At the r²SCAN+rVV10 level, one In atom on suspended single-layer 1H-MoSe$_{2}$ with two vertically aligned Se vacancies, one per face (remark: this method missed its lab check; the top is a crossing of two electronic states) shows an energy relative to the free atom (at the transition state for passing through) of 0.15 eV, an energy relative to bulk In (at the transition state for passing through) of 2.80 eV and an energy relative to an adatom on the pristine sheet (at the transition state for passing through) of 1.36 eV.